DFT results

Q: What does r²SCAN give for MgPb2S2Se in Immm?
A: The E_form is -0.9 eV per atom.

Q: What does rigid-ion Morse (force field) give for trigonal ZnBaO2 in #152 (-1% axial strain in the [1-100] direction) (remark: without LO-TO splitting)?
A: The highest-frequency Γ mode without LO–TO splitting is 722 cm^-1.